First-principles data

- PbBrCl in Cmmm, on the lattice of CaBrCl: DFT-PBEsol hole eff. mass (directional harmonic avg.) 0.782 m0
- C18H16N2O4 in P-1: N12 (remark: doubtful: it includes the strain energy of another functional's geometry) E_form -0.26 eV atom⁻¹